{"compound": "adsorbate-free Co(0001) surface", "system": "ordered monolayer of the phosphonic acid C11H25O4P (R-PO(OH)2 → RPO3H* + ½ H2, R = 11-hydroxyundecyl), 1-molecule cell, 3.81 molecules/nm²", "method": "rev-vdW-DF2", "tail gauche bond count [per cell]": 0, "avg. no. of bonds to substrate [per molecule]": 3, "bond length ⟨r(O_mol–Co_surf)⟩ [Å]": 2.13}
{"compound": "clean (0001) facet of α-phase Al2O3", "system": "ordered monolayer of the thiol C8H18S (R-SH → RS* + H*, R = octyl, H* on a surface anion), 1-molecule cell, 2.56 molecules/nm²", "method": "rev-vdW-DF2", "tail gauche bond count [per cell]": 0, "avg. no. of bonds to substrate [per molecule]": 1, "S(molecule)–Al(surface) bond length [Å]": 2.21}
{"compound": "adsorbate-free Cu(111) surface", "system": "ordered monolayer of the phosphonic acid C12H27O3P (R-PO(OH)2 → RPO3* + H2, R = dodecyl), 1-molecule cell, 4.55 molecules/nm²", "method": "rev-vdW-DF2", "tail gauche bond count [per cell]": 0, "avg. no. of bonds to substrate [per molecule]": 6, "bond length ⟨r(O_mol–Cu_surf)⟩ [Å]": 2.10}
{"compound": "adsorbate-free Ru(0001) surface", "system": "ordered monolayer of the alcohol C12H26O (R-OH → RO* + ½ H2, R = dodecyl), 1-molecule cell, 5.29 molecules/nm²", "method": "rev-vdW-DF2", "tail gauche bond count [per cell]": 0, "avg. no. of bonds to substrate [per molecule]": 3, "bond length ⟨r(O_mol–Ru_surf)⟩ [Å]": 2.18}